* reduced-density amorphous InGaZnO4 (ρ = 4.75 g cm⁻³), O atom (bonded to 1 In, 1 Ga and 1 Zn; 3.67 Å from the defect) at interstitial H (charge -1; as a hydroxyl; nearest metals Ga at 2.4 Å, Zn at 2.6 Å, In at 2.8 Å, Zn at 3.3 Å and Zn at 3.4 Å): r2SCAN meta-GGA (remark: not checked against measurements; a learned potential made the glass; metals trap two of the electrons, and in HSE06 such forms are almost never as stable as charge +1; includes a lasting rearrangement of the glass; without the cell's charged background, about 0.2 eV higher per unit of positive charge; with the core hole its sign may differ) initial-state O 1s binding-energy shift (relative to its element's mean in the defect-free film) -0.39 eV, initial-state O 1s binding-energy shift (relative to the same atom without the defect) -0.37 eV